Simulation summary

When PbZn4Se2Te3 [R3m] is calculated with rev-vdW-DF2 (remark: doubtful), the electron effective mass m* is 0.70 m₀. We ran DFT (PBEsol) on BaCaCdSb2 [Cmc21] (remark: doubtful: the gap is so narrow that the bands may be inverted) and found that its electron effective mass m* is 0.27 m₀. We ran PBEsol+D3(BJ) on SrSnHgO2I2 [Cm] (remark: doubtful) and found that its electron effective mass m* is 0.88 m₀. We ran MS2 on B2NP [P-4m2] and found that its electron effective mass m* is 0.31 m₀. When NaLiH2S2 [C2] is calculated with DFT (r2SCAN), the electron effective mass m* is 0.47 m₀. We ran DFT-LDA on LiRb2TeF [P4/mmm] and found that its electron effective mass m* is 0.28 m₀. We ran DFT (PBEsol) on Be2Cd4SeTe5 [P3m1] and found that its electron effective mass m* is 0.10 m₀. When Ba2TiPdO6 [Fm-3m] is calculated with DFT (r2SCAN) (remark: doubtful), the electron effective mass m* is 0.36 m₀. We ran DFT (r2SCAN) on SrFe2O6 [P-31m] (remark: not the ground state; doubtful) and found that its electron effective mass m* is 3.05 m₀. We ran r²SCAN+rVV10 on Ag2HfBr6 [P-31m] (remark: doubtful) and found that its electron effective mass m* is 0.92 m₀. We ran DFT (r2SCAN) on InB4NAs4 [R3m] and found that its electron effective mass m* is 0.23 m₀. We ran GLLB-SC on Ca2CN2I2 [C2/m] and found that its electron effective mass m* is 0.50 m₀. We ran DFT (PBEsol) on Mg2Hg2Te3Se [Cm] and found that its electron effective mass m* is 0.07 m₀. When CsRbH2I4 [I422] is calculated with DFT (PBEsol) (remark: doubtful), the electron effective mass m* is 0.74 m₀. When Ti2Pt2SnSi [P-4m2] is calculated with vdW-DF-C09 (remark: doubtful), the electron effective mass m* is 0.59 m₀. When AgNaCdSiS4 [I-4] is calculated with DFT (r2SCAN), the electron effective mass m* is 0.26 m₀. We ran DFT (r2SCAN) on Cs2Na2HgP2 [R-3m] and found that its electron effective mass m* is 0.34 m₀. When Be2Hg2Se3Te [R3m] is calculated with hybrid DFT (HSE06) (remark: doubtful: the gap is so narrow that the bands may be inverted), the electron effective mass m* is 0.06 m₀. We ran LDA+U on Mg3MnSe2Te2 [R3m] (remark: not the ground state) and found that its electron effective mass m* is 0.16 m₀. When HgZn4Te4S [I-4] is calculated with DFT (PBEsol), the electron effective mass m* is 0.08 m₀. When Cs2NaTaTe3Se [Cm] is calculated with DFT (PBEsol), the electron effective mass m* is 0.72 m₀. We ran WC on PbAg2S2 [P-3m1] (remark: doubtful: the gap is so narrow that the bands may be inverted) and found that its electron effective mass m* is 0.14 m₀. When Pb3HgSe2Te2 [R-3m] is calculated with DFT (PBEsol) (remark: doubtful: the gap is so narrow that the bands may be inverted), the electron effective mass m* is 0.16 m₀. When VFe4AlSi2 [R-3m] is calculated with DFT (PBEsol) (remark: doubtful: the gap is so narrow that the bands may be inverted), the electron effective mass m* is 1.88 m₀.